Computed values

Task: estimate the r2SCAN meta-GGA result for a Zn atom (bonded to 4 O; 3.07 Å from the defect) at an O vacancy holding one H (charge -1; as H on metal; the missing O was bonded to 2 In, 1 Ga and 1 Zn; nearest metals Zn at 1.6 Å, Ga at 2.2 Å, In at 2.4 Å, Ga at 3.1 Å and In at 3.3 Å) in InGaZnO₄ with an amorphous structure (remark: such values missed their lab check; a learned potential made the glass; metals trap two of the electrons, and in HSE06 such forms are almost never as stable as charge +1; the sign means little, as η is near 1).
Answer: zinc-67 quadrupolar coupling C_Q -20.0 MHz and quadrupolar asymmetry 0.93

Q: What does LAK on r2SCAN geometries give for a Zn atom (bonded to 4 O at 1.89 to 2.14 Å) in In-Zn-O in the amorphous phase (In:Zn at. ratio 1:3) (undefected host, quenched structure no. 1) (remark: such values missed their lab check; a learned potential made the glass)?
A: The zinc-67 quadrupolar coupling C_Q is -24.2 MHz.

Q: What does HSE06 on r2SCAN geometries give for a Zn atom (bonded to 4 O; to 5 O without the defect; 2.38 Å from the defect) at an O vacancy (charge +2; the missing O was bonded to 1 In, 1 Ga and 2 Zn; nearest metals Zn at 2.4 Å, Zn at 2.4 Å, Ga at 2.6 Å, Zn at 3.3 Å and Ga at 3.4 Å) in a-In–Ga–Zn–O with cation ratio In:Ga:Zn = 1:1:2 (remark: such values missed their lab check; a learned potential made the glass; includes a lasting rearrangement of the glass)?
A: The zinc-67 quadrupolar coupling C_Q is -24.4 MHz.

Task: estimate the r2SCAN meta-GGA result for a Zn atom (bonded to 4 O; 3.91 Å from the defect) at an O vacancy (charge 0; the missing O was bonded to 2 In and 2 Zn; nearest metals Zn at 1.8 Å, In at 1.9 Å, Zn at 2.2 Å, In at 2.5 Å and In at 2.9 Å) in a-In–Ga–Zn–O with cation ratio In:Ga:Zn = 2:1:2 (remark: such values missed their lab check; a learned potential made the glass; it may ionize in a larger cell).
Answer: zinc-67 quadrupolar coupling C_Q -25.0 MHz and quadrupolar asymmetry 0.70